Calculated properties

Crystal, Space group, System, Functional, Remark, Result
Ta₂AuAl(110) surface, "P4/mmm, no. 123", 8.1 Å film, DFT (PBEsol), -, "near-Fermi-level density of states (DOS, window half-width ≈ 0.2 eV) 0.593 states/eV per atom"
Rh₂Ga₂Ge(101̄0) surface, "P3̄m1, no. 164", 7.2 Å film, N12, doubtful, "near-Fermi-level density of states (DOS, window half-width ≈ 0.2 eV) 0.509 states/eV per atom"
FeCoPdNi(110) surface, "P4mm, no. 99", 3.6 Å film, vdW-DF-C09, -, "near-Fermi-level density of states (DOS, window half-width ≈ 0.2 eV) 1.056 states/eV per atom; maximum site-projected spin moment 3.065 Bohr magnetons"
RhPt₂Zn₃(101) surface, "P4/mmm, no. 123", 11.4 Å film, HSE06 hybrid DFT, -, "near-Fermi-level density of states (DOS, window half-width ≈ 0.2 eV) 0.255 states/eV per atom"
IrAl₃(100) surface, "P4₂/mnm, no. 136", 9.8 Å film, r2SCAN meta-GGA, -, "near-Fermi-level density of states (DOS, window half-width ≈ 0.2 eV) 0.390 states/eV per atom"
MgScS₂(112̄0) surface, "R3̄m, no. 166", 9.0 Å film, r²SCAN+rVV10, -, "near-Fermi-level density of states (DOS, window half-width ≈ 0.2 eV) 0.546 states/eV per atom"
Mg₅In₂Ga(100) surface, "I4/mmm, no. 139", 8.9 Å film, optB88-vdW, doubtful, "near-Fermi-level density of states (DOS, window half-width ≈ 0.2 eV) 0.418 states/eV per atom"
IrSn₂, -, "thin (311)-oriented layer, about 8 Å thick, with Ga for the outermost Sn", BEEF-vdW, -, "near-Fermi-level density of states (DOS, window half-width ≈ 0.2 eV) 0.582 states/eV per atom"
Ti₂CSb, "P6₃/mmc, no. 194", -, r2SCAN meta-GGA, -, "near-Fermi-level density of states (DOS, window half-width ≈ 0.2 eV) 0.659 states/eV per atom"
Ti₃Ta₂Ru₄Co(110) surface, "P4mm, no. 99", 4.3 Å film, DFT (PBEsol), -, "near-Fermi-level density of states (DOS, window half-width ≈ 0.2 eV) 0.833 states/eV per atom"
La₄Br₅Cl(010) surface, "C2/m, no. 12", 8.0 Å film, TM, -, "near-Fermi-level density of states (DOS, window half-width ≈ 0.2 eV) 0.895 states/eV per atom"
Zr₂AgIn(110) surface, "P4/mmm, no. 123", 6.6 Å film, HISS, -, "near-Fermi-level density of states (DOS, window half-width ≈ 0.2 eV) 0.614 states/eV per atom"
Ni₇As₂Te(100) surface, "I4/mmm, no. 139", 5.7 Å film, HSE06 hybrid DFT, -, "near-Fermi-level density of states (DOS, window half-width ≈ 0.2 eV) 0.356 states/eV per atom"
Nb₂RhCo(110) surface, "P4/mmm, no. 123", 5.9 Å film, DFT (PBEsol), -, "near-Fermi-level density of states (DOS, window half-width ≈ 0.2 eV) 1.216 states/eV per atom"
Ti₂GaGe₃, "Amm2, no. 38", -, r2SCAN meta-GGA, -, "near-Fermi-level density of states (DOS, window half-width ≈ 0.2 eV) 0.310 states/eV per atom"
Sb₄SeTe₅(100) surface, "Imm2, no. 44", 8.7 Å film, AM05, -, "near-Fermi-level density of states (DOS, window half-width ≈ 0.2 eV) 0.375 states/eV per atom"